First-principles data

- HfZrCo2Zn in Imm2, +1.5% uniaxial strain along [010]: r2SCAN lowest optical phonon at the zone centre (negative if imaginary) 126.3 cm⁻¹
- ordered Rb0.5Na2.5P in P3m1: r2SCAN (remark: doubtful: two programs disagree under PBEsol) lattice constant c 10.15 Å
- W-V-Rh compound WVRh6 in P-6m2: MACE-MPA-0 (machine-learned potential) volume 14 Å³ per atom
- kesterite copper zinc tin selenide in I-4, +2% biaxial strain in the (001) plane: B3PW91 calculated smallest direct gap 0.920 eV [experimental value: unstrained Cu2ZnSnSe4 (I-4): band gap = 1.04 eV]
- Ca3BAsO3 in P63/mmc: TPSS (remark: doubtful: it includes the strain energy of another functional's geometry) formation energy -2.4 eV per atom
- AuBiOTe in Cmme, at 1.5 GPa: r2SCAN volume 21 Å³ per atom
- Zn2PN3 in Cmc21, -2% uniaxial strain along [100]: HSE06 calculated smallest direct gap 4.931 eV
- Sr-Ag compound Sr2Ag in Pnnm: PBEsol formation energy -0.1 eV per atom
- Li5Pd in P-62m: revTPSS volume 16 Å³ per atom
- Ca-Y-Cu-Al compound CaYCuAl in F-43m, on the lattice of CaYCuGa: WC density of states within about 0.2 eV of the Fermi level 0.624 states/eV per atom, mean Fermi velocity 4.541 10⁵ m/s
- Ca10CuAg in I4/mmm, +2.4% biaxial strain in the (110) plane, other dimensions held: PBEsol calculated band gap 0.0 eV
- lithium hafnium iridium germanide (LiHfIrGe) in F-43m: BEEF-vdW bulk modulus 151 GPa
- ordered Cs0.5RbK0.5AuBi in Pm: r2SCAN (remark: doubtful) hole mass (harmonic mean over directions) 1.763 m_e
- ordered SrRu2GeAs0.5P0.5 in Amm2: HSEsol+SOC (remark: doubtful) density of states within about 0.2 eV of the Fermi level 0.319 states/eV per atom
- copper bismuth sulfide (CuBiS2) in R-3m: HSE06 calculated band gap 1.6 eV [experimental value: CuBiS2 (Pnma): band gap = 1.65 eV (approximate value)]
- YAP (yttrium monoaluminate), -1.2% uniaxial strain along [100]: r2SCAN+D3(BJ) static dielectric constant 17 [experimental value: unstrained YAlO3 (Pnma): static permittivity = 16 (300 K, at 10 GHz)]